GdNi2O4 (space group Fd-3m); r2SCAN+U; Gd 5d electron count per atom (filled states) 1.3; mean energy of the filled gadolinium 5d states measured from the Fermi level -3.30 eV; Gd 4f electron count per atom (filled states) 7.0; mean energy of the filled gadolinium 4f states measured from the Fermi level -3.07 eV; Ni 3d electron count per atom (filled states) 8.1; mean energy of the filled nickel 3d states measured from the Fermi level -3.09 eV
Mg2Ir2B (space group Cmmm); DFT (r2SCAN); Ir 5d electron count per atom (filled states) 8.3; mean energy of the filled iridium 5d states measured from the Fermi level -3.36 eV; B 2p electron count per atom (filled states) 2.8; mean energy of the filled boron 2p states measured from the Fermi level -5.31 eV
Ba₂NiPuO₆ (space group Fm3̄m); r2SCAN+U; Ba 5p electron count per atom (filled states) 5.9; VBM-referenced center of mass of the occupied Ba 5p partial DOS -11.37 eV; Ni 3d electron count per atom (filled states) 8.2; VBM-referenced center of mass of the occupied Ni 3d partial DOS -3.25 eV; Pu 6d electron count per atom (filled states) 1.8; VBM-referenced center of mass of the occupied Pu 6d partial DOS -3.86 eV
Y₂RuAlC (space group P4/mmm); DFT (r2SCAN); Y 4d electron count per atom (filled states) 2.1; mean energy of the filled yttrium 4d states measured from the Fermi level -2.56 eV; Ru 4d electron count per atom (filled states) 7.0; mean energy of the filled ruthenium 4d states measured from the Fermi level -2.66 eV; Al 3p electron count per atom (filled states) 2.2; mean energy of the filled aluminum 3p states measured from the Fermi level -2.10 eV
YbPdSn (space group Pnma); DFT (r2SCAN); Yb 5d electron count per atom (filled states) 1.8; mean energy of the filled ytterbium 5d states measured from the Fermi level -3.23 eV; Yb 4f electron count per atom (filled states) 13.7; mean energy of the filled ytterbium 4f states measured from the Fermi level -0.30 eV; Pd 4d electron count per atom (filled states) 9.3; mean energy of the filled palladium 4d states measured from the Fermi level -3.31 eV
Ba₂PtIn₃ (space group Cm); DFT (r2SCAN); In 5p electron count per atom (filled states) 2.4; mean energy of the filled indium 5p states measured from the Fermi level -2.15 eV
C₁₅H₁₄N₄O₆ (space group P1̄); r2SCAN+rVV10; C 2p electron count per atom (filled states) 2.6; VBM-referenced center of mass of the occupied C 2p partial DOS -5.42 eV; H 1s electron count per atom (filled states) 0.6; VBM-referenced center of mass of the occupied H 1s partial DOS -5.89 eV; O 2p electron count per atom (filled states) 4.3; VBM-referenced center of mass of the occupied O 2p partial DOS -4.36 eV
Bi14PdBr16 (space group P-1); r2SCAN+rVV10; Bi 6s electron count per atom (filled states) 1.9; VBM-referenced center of mass of the occupied Bi 6s partial DOS -10.16 eV; Bi 6p electron count per atom (filled states) 2.6; Pd 4d electron count per atom (filled states) 9.3; VBM-referenced center of mass of the occupied Pd 4d partial DOS -2.51 eV; Br 4p electron count per atom (filled states) 5.4
CaMgInGa (space group F4̄3m); DFT (r2SCAN); In 5s electron count per atom (filled states) 1.5; mean energy of the filled indium 5s states measured from the Fermi level -5.48 eV; In 5p electron count per atom (filled states) 2.8; mean energy of the filled indium 5p states measured from the Fermi level -2.23 eV; Ga 4s electron count per atom (filled states) 1.6; mean energy of the filled gallium 4s states measured from the Fermi level -5.80 eV
MgTi₂Al₂ (space group P4/mbm); DFT (r2SCAN); Ti 3d electron count per atom (filled states) 3.1; mean energy of the filled titanium 3d states measured from the Fermi level -1.37 eV; Al 3p electron count per atom (filled states) 2.6; mean energy of the filled aluminum 3p states measured from the Fermi level -2.74 eV
CaHf₂Pd₉ (space group P4/mmm); DFT (r2SCAN); Hf 5d electron count per atom (filled states) 2.7; mean energy of the filled hafnium 5d states measured from the Fermi level -3.18 eV; Pd 4d electron count per atom (filled states) 9.4; mean energy of the filled palladium 4d states measured from the Fermi level -2.83 eV
HfTiNbPd (space group P4mm); DFT (r2SCAN); Hf 5d electron count per atom (filled states) 3.0; mean energy of the filled hafnium 5d states measured from the Fermi level -2.02 eV; Ti 3d electron count per atom (filled states) 2.8; mean energy of the filled titanium 3d states measured from the Fermi level -1.43 eV; Nb 4d electron count per atom (filled states) 4.5; mean energy of the filled niobium 4d states measured from the Fermi level -1.52 eV
CCl₄ phase III; r2SCAN+rVV10; C 2p electron count per atom (filled states) 2.8; Cl 3p electron count per atom (filled states) 5.0; VBM-referenced center of mass of the occupied Cl 3p partial DOS -1.88 eV
Zr₂Bi (space group C2/m); DFT (r2SCAN); Zr 4d electron count per atom (filled states) 3.1; mean energy of the filled zirconium 4d states measured from the Fermi level -1.68 eV; Bi 6s electron count per atom (filled states) 1.6; mean energy of the filled bismuth 6s states measured from the Fermi level -11.59 eV; Bi 6p electron count per atom (filled states) 3.6; mean energy of the filled bismuth 6p states measured from the Fermi level -3.31 eV
C₄H₅BrN₂S (space group Pca2₁); r2SCAN+rVV10; C 2p electron count per atom (filled states) 2.5; VBM-referenced center of mass of the occupied C 2p partial DOS -5.92 eV; H 1s electron count per atom (filled states) 0.6; VBM-referenced center of mass of the occupied H 1s partial DOS -6.86 eV; N 2p electron count per atom (filled states) 3.3; VBM-referenced center of mass of the occupied N 2p partial DOS -6.86 eV
CsTl₂PuBr₆ (space group P2₁/c); r2SCAN+U; Pu 5f electron count per atom (filled states) 5.3; VBM-referenced center of mass of the occupied Pu 5f partial DOS -0.59 eV; Br 4p electron count per atom (filled states) 5.4; VBM-referenced center of mass of the occupied Br 4p partial DOS -1.95 eV
ZnMn₁₁O₁₆ (space group C222); r2SCAN+U; Zn 3d electron count per atom (filled states) 9.9; VBM-referenced center of mass of the occupied Zn 3d partial DOS -5.40 eV; Mn 3d electron count per atom (filled states) 5.0; VBM-referenced center of mass of the occupied Mn 3d partial DOS -3.41 eV; O 2p electron count per atom (filled states) 5.1; VBM-referenced center of mass of the occupied O 2p partial DOS -3.86 eV
RbTlWBr6 (space group P-31c); r2SCAN+U+rVV10; Br 4p electron count per atom (filled states) 5.4; VBM-referenced center of mass of the occupied Br 4p partial DOS -2.24 eV
C₂₆H₂₂N₄O₂ (space group P1̄); r2SCAN+rVV10; N 2p electron count per atom (filled states) 3.4; VBM-referenced center of mass of the occupied N 2p partial DOS -4.27 eV
La₄ZnSn₃ (space group Pmm2); DFT (r2SCAN); La 5d electron count per atom (filled states) 2.2; mean energy of the filled lanthanum 5d states measured from the Fermi level -1.50 eV; La 4f electron count per atom (filled states) 0.1; mean energy of the filled lanthanum 4f states measured from the Fermi level -1.26 eV; Zn 3d electron count per atom (filled states) 9.9; mean energy of the filled zinc 3d states measured from the Fermi level -7.03 eV
Nb₄Ge₂C (space group Pbam); DFT (r2SCAN); Nb 4d electron count per atom (filled states) 4.2; mean energy of the filled niobium 4d states measured from the Fermi level -2.54 eV; Ge 4s electron count per atom (filled states) 1.3; mean energy of the filled germanium 4s states measured from the Fermi level -9.13 eV; Ge 4p electron count per atom (filled states) 2.8; mean energy of the filled germanium 4p states measured from the Fermi level -3.17 eV
Na₂UI₆ (space group R3̄); r2SCAN+rVV10; U 6d electron count per atom (filled states) 2.3; U 5f electron count per atom (filled states) 2.9; VBM-referenced center of mass of the occupied U 5f partial DOS -0.56 eV; I 5p electron count per atom (filled states) 5.3; VBM-referenced center of mass of the occupied I 5p partial DOS -1.81 eV
Zr₃Co₅B₂ (space group P4/mbm); DFT (r2SCAN); Zr 4d electron count per atom (filled states) 3.1; mean energy of the filled zirconium 4d states measured from the Fermi level -2.64 eV; Co 3d electron count per atom (filled states) 7.8; mean energy of the filled cobalt 3d states measured from the Fermi level -2.27 eV; B 2p electron count per atom (filled states) 2.7; mean energy of the filled boron 2p states measured from the Fermi level -4.11 eV
TlLaSe₂ (space group P6₃/mmc); r2SCAN+rVV10; Tl 6s electron count per atom (filled states) 1.9; VBM-referenced center of mass of the occupied Tl 6s partial DOS -4.44 eV; Tl 6p electron count per atom (filled states) 0.9; La 5d electron count per atom (filled states) 1.8; La 4f electron count per atom (filled states) 0.2; VBM-referenced center of mass of the occupied La 4f partial DOS -1.37 eV
NbRh₆Ir₂ (space group C2/m); DFT (r2SCAN); Nb 4d electron count per atom (filled states) 4.1; mean energy of the filled niobium 4d states measured from the Fermi level -3.28 eV; Rh 4d electron count per atom (filled states) 8.2; mean energy of the filled rhodium 4d states measured from the Fermi level -3.06 eV; Ir 5d electron count per atom (filled states) 7.8; mean energy of the filled iridium 5d states measured from the Fermi level -3.45 eV
VRuRhGa (space group F4̄3m); DFT (r2SCAN); Ga 4s electron count per atom (filled states) 1.1; mean energy of the filled gallium 4s states measured from the Fermi level -7.87 eV; Ga 4p electron count per atom (filled states) 2.3; mean energy of the filled gallium 4p states measured from the Fermi level -4.30 eV
GdYCF₂ (space group P3m1); DFT (r2SCAN); Gd 5d electron count per atom (filled states) 1.6; VBM-referenced center of mass of the occupied Gd 5d partial DOS -2.78 eV; Gd 4f electron count per atom (filled states) 7.1; VBM-referenced center of mass of the occupied Gd 4f partial DOS -3.92 eV; Y 4d electron count per atom (filled states) 1.5; VBM-referenced center of mass of the occupied Y 4d partial DOS -2.94 eV
Rb₄KCd₃F₁₂ (space group Im3̄m); DFT (r2SCAN); F 2p electron count per atom (filled states) 5.8; mean energy of the filled fluorine 2p states measured from the Fermi level -1.79 eV
ScHfPdPt (space group F-43m); DFT (r2SCAN); Sc 3d electron count per atom (filled states) 1.8; mean energy of the filled scandium 3d states measured from the Fermi level -2.88 eV; Hf 5d electron count per atom (filled states) 2.9; mean energy of the filled hafnium 5d states measured from the Fermi level -3.07 eV; Pd 4d electron count per atom (filled states) 9.2; mean energy of the filled palladium 4d states measured from the Fermi level -3.84 eV
tetragonal LaNbO₄; DFT (r2SCAN); La 5d electron count per atom (filled states) 1.1; VBM-referenced center of mass of the occupied La 5d partial DOS -2.52 eV; La 4f electron count per atom (filled states) 0.2; VBM-referenced center of mass of the occupied La 4f partial DOS -1.56 eV; Nb 4d electron count per atom (filled states) 2.6; VBM-referenced center of mass of the occupied Nb 4d partial DOS -2.99 eV
Cs₂HgSn₃Br₈ (space group R3m); r2SCAN+rVV10; Sn 5p electron count per atom (filled states) 1.4; Br 4p electron count per atom (filled states) 5.5; VBM-referenced center of mass of the occupied Br 4p partial DOS -2.21 eV
Ba₅Mg₂Sb₅F (space group Cmcm); r2SCAN+rVV10; Ba 5p electron count per atom (filled states) 6.0; VBM-referenced center of mass of the occupied Ba 5p partial DOS -13.53 eV; Sb 5s electron count per atom (filled states) 1.8; VBM-referenced center of mass of the occupied Sb 5s partial DOS -8.46 eV; Sb 5p electron count per atom (filled states) 4.6; VBM-referenced center of mass of the occupied Sb 5p partial DOS -1.58 eV